monoclinic AlGa2Ti4Ge5 (C2, no. 5), hafnium atom occupying a titanium lattice site (Hf_Ti) (12-fold site), 1/16 substitution / HSE06 hybrid DFT / substitution energy E_sub -0.27 eV
Cd8S5SeTe2 (Pmm2), Cu substituting for Cd (site 1 of 6), 1 in 16 / DFT (PBEsol) / substitution energy E_sub 1.09 eV
SrPdP (P213), Ag substituting for Pd, 1 in 8 / PET-OMat-S (machine-learned potential) / substitution energy E_sub 1.14 eV
TaMoSiC3 (P3m1), Ge substituting for C (next to 3 Mo and 1 Ta), 1 in 12 / DFT (PBEsol) / substitution energy E_sub 0.58 eV
cubic AlTa3 (Pm-3n, no. 223), zirconium atom occupying a tantalum lattice site (Zr_Ta), 1/24 substitution / r2SCAN meta-GGA / substitution energy E_sub 0.21 eV
trigonal Au3CsS2 (P-3m1, no. 164), chlorine atom occupying a sulfur lattice site (Cl_S), 1/12 substitution / HSE06 hybrid DFT / substitution energy E_sub 0.83 eV
In10Sn4Bi (I4/m), Ag substituting for In (8-fold site), 1 in 20 / DFT (PBEsol) / substitution energy E_sub 0.23 eV
La2Pt2Ge3 (P21/m), K substituting for La (9-fold site), 1 in 8 / HSE06 hybrid DFT / substitution energy E_sub 2.89 eV